First-principles data

Within r2SCAN, rhombohedral LaO12SbY6 in R-3, #148 (remark: doubtful: the cell and its end members may not have kept one structure) is found to have a mixing enthalpy with respect to R-3 Y3SbO6 and R-3 Y3LaO6 of 9.595 meV/atom.